Computed values

Crystal	Space group	Case	Theory	Total magnetic moment per atom [μ_B/atom]
TiMn₂S₄	Cm, monoclinic	+0.8% biaxial strain in the (001) plane	GGA-PBEsol	0.4